Computed values

Within r2SCAN+D3(BJ), monoclinic scandium bismuth selenide ScBiSe3 [Cm, No. 8] is found to have a lattice constant a of 6.898 Å, a lattice constant b of 3.983 Å, a lattice constant c of 9.856 Å, a density of 6.190 g/cm³, a mean distance to the nearest neighbour of 2.743 Å and a mean distance from Bi to its 6 nearest neighbours of 2.956 Å. The (110) surface of tetragonal Nb3Ni2 intermetallic [I4/mmm, No. 139] (4.5 Å thick film) was studied in DFT-r2SCAN, where its theoretical band gap equals 0.0 eV. Within DFT-PBEsol, the (11-20) surface of InAlBP3 [P3m1] (5.6 Å film) is found to have an ionization energy of 4.9 eV. Within PET-MAD-S 1.6 (machine-learned potential), trigonal Ag3Cu2Al3 intermetallic [P3m1, No. 156] (remark: without LO-TO splitting) is found to have a top optical phonon of 335 cm-1. Within DFT-r2SCAN, monoclinic actinium lanthanum thallium selenide AcLaTl2Se4 [P2/m, No. 10] is found to have a hole mass (harmonic mean over directions) of 0.354 m_e, a shear modulus (Hill average) of 19.51 GPa, a Young's modulus (Hill average) of 49.76 GPa, a Poisson's ratio (Hill average) of 0.276, a longitudinal speed of sound in a polycrystal of 3.052 km/s and a transverse speed of sound in a polycrystal of 1.699 km/s. a (110)-oriented tetragonal indium tin selenide InSn3Se4 surface [P4/mmm, No. 123] (5.9 Å thick film) was studied in DFT-r2SCAN, where its mean distance to the nearest neighbour equals 2.713 Å, its distance between the film's outermost nuclei equals 3.081 Å and its shortest distance between two atoms equals 2.667 Å. Rhenium incorporated on the germanium sublattice in pyrite-type GeN2 [Pa-3, No. 205] (on 1 of 8 sublattice sites) was studied in DFT (LDA) (remark: doubtful: the moment doesn't fit the electron count, so bands are partly filled on this k-mesh), where its net spin moment of the cell equals 1.594 μB and its largest spin moment on one atom equals 1.184 μB. Ta2W2MoRu5 [P2/m] was studied in r2SCAN+SOC, where its density of states within about 0.4 eV of the Fermi level equals 0.602 states/eV per atom.